Calculated properties

Sn3FeRbO8 [Cm, #8] by PBE+U → volume 14.0 Å³ per atom
Pb4SSe3 [Pmm2] by rev-vdW-DF2 → volume 28.7 Å³ per atom
InSr2SbN4 [C2/m, #12], +1.5% biaxial strain in (001), no Poisson relaxation by DFT-PBE → mean distance to the nearest neighbour 2.353 Å, shortest distance from In to its first shell of neighbours 2.374 Å, longest distance from In to its first shell of neighbours 2.434 Å
FeOsSb3As [Pm, #6] by SevenNet-l3i5 (machine-learned potential) → lowest optical phonon at the zone centre (negative if imaginary) 69.62 cm⁻¹
ordered W0.5Mo0.5S2 [P-6m2, #187], -3% (0001) biaxial strain by GFN1-xTB (tight binding) (remark: doubtful: it relaxed to a cell whose proportions differ from the given one's by over 8%) → volume 16.4 Å³ per atom
Li2GeS3 [Cc, #9], strained +1.12% in shear between [001] and [010] by DFT-PBE (remark: doubtful) → hole mass (harmonic mean over directions) 0.832 m_e
Ga3InCd2O8 [R-3m, #166], +1.2% (0001) biaxial strain by DFT-PBEsol → strain normal to the (0001) plane -0.893 %
CuS [P42/mmc, #131], uniaxially strained by +3% along [110], zero transverse strain by r2SCAN+D4 → density of states within about 0.2 eV of the Fermi level 0.391 states/eV per atom, mean Fermi velocity 6.235 10⁵ m/s, energy relative to the unstrained cell 4.029 meV/atom, uniaxial stress, positive in tension 2.425 GPa
ordered Cd0.5Zn0.5O [P3m1, #156], -2.4% (0001) biaxial strain by DFT-PBEsol (remark: without LO-TO splitting) → highest zone-center phonon 560 cm⁻¹
hexagonal FeYO3 [P63/mmc, #194], +4.5% (0001) biaxial strain by DFT (r2SCAN) (remark: not the ground state) → strain normal to the (0001) plane -5.458 %
Ge3C5 [P-43m] by DFT-PBEsol → elastic constant C44 217.5 GPa, Poisson's ratio (Hill average) 0.185, Vickers hardness (empirical estimate) 27.15 GPa, longitudinal speed of sound in a polycrystal 9.070 km/s, transverse speed of sound in a polycrystal 5.640 km/s, elastic Debye temperature 853.2 K
Mg2CdZnO4 [Pm] by mBJ → electron effective mass 0.40 electron masses